Computed values

compound, space group, case, theory, remark, total energy with respect to the C2/m structure [meV/atom]
NbTi₃O₈, "P2/m, No. 10", -, LAK, doubtful: it includes the strain energy of another functional's geometry, -6.13
rhombohedral LN, "R3c, No. 161", initial symmetry: Cc (No. 9), PBE, doubtful: it includes the strain energy of another functional's geometry, -46.12